compound & symmetry & system & theory & result \\
\hline
L12 TiPd3 & - & -0.75% isotropic strain within the (111) plane & SevenNet-l3i5 (machine-learned potential) & strain energy 1.484 meV atom⁻¹; mean in-plane normal stress in the tension-positive convention -2.133 GPa \\
ZnTe & P6422 & +6.75% shear strain between [0001] and [1-100] & PET-OMAD-S (machine-learned potential) & strain energy 10.69 meV atom⁻¹; shear stress 1.976 GPa \\
rhombohedral Al4C3 & R-3m & -1% uniaxial strain along [1-100] & LDA & strain energy 1.079 meV atom⁻¹; stress along the uniaxial loading direction (positive for tension) -2.979 GPa \\
trigonal Si5 Sn1 & #156 & +3% (0001) biaxial strain, out-of-plane dimension fixed & GFN1-xTB (tight binding) & strain energy 20.25 meV atom⁻¹; mean in-plane normal stress in the tension-positive convention 4.134 GPa \\
LiCu3 & Pm-3m & +3.6% shear strain between [110] and [001] & vdW-DF2 & strain energy 2.233 meV atom⁻¹; shear stress 1.422 GPa \\
Mn4GaAl & Cmmm & -3.6% biaxial strain in the (001) plane, other dimensions held & PET-OMat-S (machine-learned potential) & strain energy 50.32 meV atom⁻¹; mean in-plane normal stress in the tension-positive convention -21.58 GPa \\
Sb2Se2Te & R3m & +1% uniaxial strain along [0001] & PBEsol+D3(BJ) & strain energy 0.418 meV atom⁻¹; stress along the uniaxial loading direction (positive for tension) 0.506 GPa \\
zinc-blende GaN & #216 & -2.4% (001) biaxial strain, out-of-plane dimension fixed & rMS-RPBEl & strain energy 19.84 meV atom⁻¹; mean in-plane normal stress in the tension-positive convention -11.73 GPa \\
cubic diamond (C) & - & +3% shear, axes [110] and [001] & PBEsol & strain energy 9.047 meV atom⁻¹; shear stress 17.18 GPa \\
4H-ZnS & P63mc & +2% uniaxial strain along [11-20] & r2SCAN & strain energy 2.299 meV atom⁻¹; stress along the uniaxial loading direction (positive for tension) 1.870 GPa \\
TiSiO4 & F-43m & -1.5% biaxial strain in the (001) plane & WC & strain energy 2.649 meV atom⁻¹; mean in-plane normal stress in the tension-positive convention -1.286 GPa \\
hexagonal Ge1 Sn1 & #187 & [0001] axis strained uniaxially by -1% & GFN1-xTB (tight binding) & strain energy 0.701 meV atom⁻¹; stress along the uniaxial loading direction (positive for tension) -0.880 GPa \\
tetragonal In1 N2 Sc1 & #129 & +0.75% isotropic strain within the (001) plane & PBEsol & strain energy 1.267 meV atom⁻¹; mean in-plane normal stress in the tension-positive convention 2.463 GPa \\
trirutile MgTa2O6 & - & uniaxially strained by +1.6% along [110], zero transverse strain & r2SCAN & strain energy 3.610 meV atom⁻¹; stress along the uniaxial loading direction (positive for tension) 6.219 GPa \\
CoPt8 & I4/mmm & +0.75% biaxial strain in the (001) plane & SevenNet-0 (machine-learned potential) & strain energy 0.565 meV atom⁻¹; mean in-plane normal stress in the tension-positive convention 0.761 GPa \\
AgCuHgGeSe4 & I-4 & +1% biaxial strain in the (100) plane, other dimensions held & N12 & strain energy 1.404 meV atom⁻¹; mean in-plane normal stress in the tension-positive convention 1.105 GPa \\